Computed values

formula & symmetry & method & formation energy [eV atom⁻¹] \\
\hline
hexagonal IrB & P6$_3$mc & r²SCAN & 0.10 \\
orthorhombic SnCa$_2$O$_4$ & Pbca & r²SCAN & -2.69 \\
orthorhombic Nb$_4$PTe$_4$ & Pbam & r2SCAN+rVV10 & -0.72 \\
rhombohedral LuSbTe$_3$ & R$\bar{3}$m & r2SCAN+rVV10 & -0.80 \\
rhombohedral Co$_3$Hf & R$\bar{3}$m & r²SCAN & -0.20 \\
cubic ScY$_3$O$_6$ & Ia$\bar{3}$ & r²SCAN & -3.84 \\
Li3Ag2F4 & P3m1 & r²SCAN & -2.33 \\
tetragonal SnBaTl$_2$Te$_4$ & I$\bar{4}$2d & r2SCAN+rVV10 & -0.74 \\
monoclinic MoWSe$_2$S$_2$ & Pm & r2SCAN+rVV10 & -0.81 \\
hexagonal NbZr$_2$C$_3$ & P6$_3$/mmc & GGA-PBEsol & -0.81 \\
RhBe2Al4 & Cmcm & r²SCAN & -0.32 \\
half-Heusler PbPdZr & F$\bar{4}$3m & r²SCAN & -0.64 \\